DFT results

(20-1) monoclinic InSb2S4F surface [C2/m], outermost layer 2 S, subsurface Sb, from the bulk band edges by HSE06 -> electron affinity 4.16 eV
SrIn2O4 [Pnma], Sr vacancy by r²SCAN with HSE06 band edges (remark: further charges may be stable) -> (+2/+3) defect level above the top of the valence band 0.62 eV, (+2/+3) defect level below the bottom of the conduction band 2.84 eV, (0/+2) defect level above the top of the valence band 0.69 eV, (0/+2) defect level below the bottom of the conduction band 2.77 eV, (-1/0) defect level above the top of the valence band 1.05 eV, (-1/0) defect level below the bottom of the conduction band 2.41 eV
(110) orthorhombic Ba2SrTi3O9 surface [Cmm2], outermost layer half a plane of SrO, subsurface TiO2, from the bulk band edges by r2SCAN -> electron affinity 3.31 eV
w-aluminum nitride, O atom occupying a N lattice site (O_N) by r²SCAN with HSE06 band edges (remark: further charges may be stable) -> (-1/+1) defect level above the top of the valence band 5.28 eV, (-1/+1) defect level below the bottom of the conduction band 0.32 eV
monoclinic Ca2Sb2S5 [P21/c], Sb-on-S antisite (Sb_S), Wyckoff position 4e (0.12, 0.19, 0.06), at the chemical potential limit most favorable to the defect by r²SCAN+rVV10 with HSE06 band edges -> ΔHf (EF = E_VBM + Eg/2) 2.23 eV
(001) monoclinic La3VO5(OH)3 surface [P21/m], outermost layer 2 O, subsurface OH3, from the bulk band edges by HSE06 -> ionization potential (IP) 4.65 eV
NdNbO4 [C2/c], (010) surface, ending in 2 O over Nd, from the bulk band edges by HSE06 (remark: 4f levels left out) -> electron affinity 2.76 eV
Ca2Bi [I4/mmm], (101) surface, ending in Ca over Ca and Bi and, on the other side, ending in Ca over Bi by r²SCAN+rVV10 -> average surface energy of the two slab faces 0.74 J m-2, mean direction-averaged surface stress (tensile positive) 0.2 N/m
(010) τ1-Fe3Al3Si2 surface, outermost layer Fe2Si, subsurface Si and, on the other side, outermost layer 2 Al, subsurface Fe by r2SCAN -> average surface energy of the two slab faces 1.78 J m-2, mean direction-averaged surface stress (tensile positive) 0.6 N/m
(10-2) monoclinic C8H8Cu2N8 surface [P21/c], outermost layer N (out of CNH), subsurface CH (out of CNH) and H, from the bulk band edges by HSE06 -> electron affinity 2.74 eV
VCrB3 [Cmcm], (131) surface, ending in B over CrB2 by r2SCAN -> work function 4.80 eV
triclinic SrSi7P10 [P1], O atom occupying a P lattice site (O_P), under growth conditions most conducive to the defect, on the 1a site at (0.55, 0.16, 0.91) by r²SCAN with HSE06 band edges -> ΔHf (EF = E_VBM + Eg/2) 0.50 eV
β-MgMoO4 [C2/m], interstitial H by r²SCAN with HSE06 band edges -> number of singly occupied orbitals in the +1 charge state 0.00, number of singly occupied orbitals in the 0 charge state 1, number of singly occupied orbitals in the -1 charge state 0.00
orthorhombic germanium diselenide (GeSe2) [Fdd2], Sb atom occupying a Ge lattice site (Sb_Ge), 16b site (0.12, 0.14, -0.02), under growth conditions most favorable to the defect by r²SCAN+rVV10 with HSE06 band edges -> formation energy in the +1 charge state with the Fermi level at the valence band maximum -0.12 eV, formation energy in the 0 charge state with the Fermi level at the valence band maximum 1.08 eV, formation energy in the -1 charge state with the Fermi level at the valence band maximum 2.55 eV
Y2Si2O7 [P21/m] by r2SCAN -> E_above_hull 6 meV per atom, atomisation energy per atom 6.91 eV/atom, mass density 4.06 g/cm3 [experiment: Y2Si2O7 (phase not stated): density = 4.06 g/cm³]
HgCd3Te4 [P-43m], (210) surface, ending in half a plane of Cd over half a plane of Te, Cd (out of HgCd) and 2 Te, from the bulk band edges by r²SCAN+rVV10 -> electron affinity 4.45 eV